Computed values

[DFT (PBE)] Cd2Bi (P6/mmm): mass per unit volume = 8.959 g/cm³, average nearest-neighbor distance = 3.083 Å, cell parameter a = 5.034 Å, unit-cell parameter c = 3.664 Å, mean distance d_avg of the 11 nearest atoms from the Cd site = 3.333 Å
[DFT (PBE)] α-MoSi2 (I4/mmm): mass per unit volume = 6.210 g/cm³, average nearest-neighbor distance = 2.603 Å, cell parameter a = 3.215 Å, unit-cell parameter c = 7.868 Å, mean distance d_avg of the 10 nearest atoms from the Mo site = 2.622 Å; vs measured: density 6.3 g/cm³ (C11b), a = 3.202 Å (C11b)